DFT results

spinel ZnGa2O4 [Fd-3m] by r2SCAN+rVV10 -> net spin moment 0.00 μB per atom
ordered CdSe₀.₂S₀.₈ [Cmc2₁] by r2SCAN+rVV10 -> net spin moment 0.00 μB per atom
Ca3 Ge1 O9 Si2 [C2/c] by r2SCAN -> net spin moment 0.00 μB per atom
Rb4In2S5 [C2] by r2SCAN -> net spin moment 0.00 μB per atom
Co2 Si3 Th3 [Cmcm] by r2SCAN -> net spin moment 0.00 μB per atom
K2NiF4-type dibarium stannate by HSE06 -> net spin moment 0.00 μB per atom
Cu72PbSi23 [P-6m2] by r2SCAN -> net spin moment 0.00 μB per atom
Hf1 O48 Rh16 W7 [Fmmm] by r2SCAN (remark: the magnetic order is undecided) -> net spin moment 0.03 μB per atom